Computed values

- a-SiO<sub>2</sub> terminated by OH at an areal density of 4.1 nm⁻², band of the bend of OH bonded to Si (mixed with the Si-O stretch of O bonded to Hf and Si; Si-O stretch of OH bonded to Si; the higher in wavenumber of 2 such; one mode per cell) at the reacting site after the step O-H* + (O)2Hf(C5H5)(NMe2)* → (O)3Hf(C5H5)* + HNMe2 (earlier: HfCp(NMe2)3 binds at O-H and loses NMe2 as HNMe2, then the grafted group loses NMe2 as HNMe2 to another O-H), in-plane cell area of 1.5 nm²: rev-vdW-DF2 (remark: such values missed their lab check in r2SCAN+rVV10; one small patch, and a learned potential made the glass; the product may have lower forms) harmonic vibrational wavenumber ν̃ 987 cm-1
- bare Ru(0001) surface, band of the in-plane vibration of H bonded to three Ru (the lower in wavenumber of 2 such; 2 modes per cell) at the reacting site after the step SiH2* → SiH* + H* (earlier: SiH4 dissociates at its bond to H, then the fragment gives H to the face), in-plane cell area of 1.0 nm²: r2SCAN+rVV10 (remark: such values missed their lab check in r2SCAN+rVV10; one H had left the Si atom beforehand, which the equation doesn't show; the product may have lower forms) ω<sub>harm</sub> (intensity-weighted mean) 752 cm-1, harmonic wavenumber ν̃ of the deuterated analogue (D instead of H) 532 cm-1
- otherwise H-terminated Si(001)-2×1, band of the antisymmetric Ge-H stretch of GeH3 bonded to Ge (2 modes per cell) at the reacting site after the step Ge2H6(g) → Ge2H5* + H* (at the two atoms of one dimer (bare Ge and bare Ge)), in-plane cell area of 2.4 nm²: GGA-PBEsol (remark: the product may have lower forms) ω<sub>harm</sub> (intensity-weighted mean) 2089 cm-1
- beta-silicon nitride, Ti-for-Si substitution paired with a Mg-for-Si substitution, charge -1, C1 symmetry, local vibrational mode: the 2nd highest of 4, mostly of atoms other than the defect's Mg: RPBE at r2SCAN's lattice (remark: may lie within the host's longitudinal optical band) ω<sub>harm</sub> 1126 cm-1
- hexagonal gallium(III) nitride, interstitial N paired with a Sc-for-Ga substitution, charge 0, C1 but nearly Cs symmetry, local vibrational mode: the 2nd highest of 3, an asymmetric Ga-N-Sc stretch: PBEsol at r2SCAN's lattice ω<sub>harm</sub> 782 cm-1
- a-InGaZnO<sub>4</sub> terminated by OH at an areal density of 6.9 nm⁻², band of the bend of OH bonded to two Zn (mixed with the bend of OH bonded to Ga; bend of OH bonded to Al and Zn; the higher in wavenumber of 2 such; one mode per cell) at the reacting site after the step O-AlCl2* + H2O → O-AlCl(OH)* + HCl (earlier: AlCl3 monomer binds at O-H and loses Cl as HCl), in-plane cell area of 1.2 nm²: GGA-PBEsol (remark: such values missed their lab check in r2SCAN+rVV10; one small patch, and a learned potential made the glass; the product may have lower forms) harmonic vibrational wavenumber ν̃ 860 cm-1
- diamond-cubic germanium (space group Fd-3m), O at an interstitial site paired with substitutional Sb, at the measured lattice, charge +1, C1 symmetry, local vibrational mode: the highest of 2, an asymmetric Ge-O-Ge stretch: HSE ω<sub>harm</sub> (64-site cell, 1 k-point) 858 cm-1
- AlN(10-10), with one NH2 on each top Al and one H on each top N, band of the less bonded N-H stretch of hydrogen-bonded NH2 bonded to Al (one mode per cell) at the reacting site after the step N-H* + HfCl4 → N-HfCl3* + HCl, 0.9 nm² cell: HSE06-D3(BJ) (remark: the product may have lower forms) harmonic vibrational wavenumber ν̃ 3621 cm-1
- zinc-blende InP (space group F-43m), Mg on In's site next to P on In's site, charge -1, C1 symmetry, local vibrational mode: the 9th highest of 14 found about its light atoms, mostly of atoms other than the defect's P and Mg, in a phonon gap: r²SCAN (remark: its lab check passed, but had no case like this; further local modes may be missing) ω<sub>harm</sub> 265 cm-1
- aminated m-HfO<sub>2</sub>(001) carrying 3.8 μ2-NH<sub>2</sub> and 3.8 μ2-OH per nm², band of the symmetric N-H stretch of NH2 bonded to two Hf (one mode per cell) at the reacting site before the step N-H* + SiMe3(NMe2) → N-SiMe3* + HNMe2, in-plane cell area of 1.1 nm²: GGA-PBEsol (remark: such values missed their lab check in r2SCAN+rVV10) harmonic vibrational wavenumber ν̃ 3397 cm-1
- bare Ir(111) surface, band of the rock of CH3 bonded to N (mixed with the antisymmetric N-C stretch of CH3 bonded to N; the 2nd highest in wavenumber of 3 such; 6 modes per cell) at the reacting site after the step Ti(NMe2)4 → Ti(NMe2)3* + NMe2*, in-plane cell area of 1.0 nm²: GGA-PBEsol (remark: such values missed their lab check in r2SCAN+rVV10; the product may have lower forms) ω<sub>harm</sub> (intensity-weighted mean) 1093 cm-1
- amorphous Al2O3 with 7.2 OH per nm², band of the bend of OH bonded to two Al (the 2nd highest in wavenumber of 4 such; one mode per cell) at the reacting site after the step O-H* + HfCl4 → O-HfCl3* + HCl, 1.1 nm² cell: r2SCAN+rVV10 (remark: such values missed their lab check in r2SCAN+rVV10; one small patch, and a learned potential made the glass; other bonds also changed, which the equation doesn't show; the product may have lower forms) harmonic vibrational wavenumber ν̃ 1116 cm-1, harmonic wavenumber ν̃ of the deuterated analogue (D instead of H) 823 cm-1
- bare Mo(110) surface, gain peak (mostly the antisymmetric C-H stretch of CH3 bonded to C; the lower in wavenumber of 2 such) in the infrared difference spectrum (after less before, reacting groups only, field normal to the surface, 20 cm-1 line width) of the step Ru(dmbd)(CO)3 → Ru(dmbd)(CO)2* + CO* (dmbd = 2,3-dimethylbutadiene), in-plane cell area of 1.1 nm²: r2SCAN+rVV10 (remark: such values missed their lab check in r2SCAN+rVV10; the product may have lower forms) harmonic vibrational wavenumber ν̃ 3050 cm-1
- bare Rh(111) surface, band of the C-H stretch of CH3 bonded to two Rh (the lower in wavenumber of 2 such; one mode per cell) at the reacting site after the step OMe* → O* + CH3* (earlier: OMe is adsorbed alone), in-plane cell area of 1.0 nm²: rev-vdW-DF2 (remark: such values missed their lab check in r2SCAN+rVV10; the product may have lower forms) harmonic vibrational wavenumber ν̃ 2446 cm-1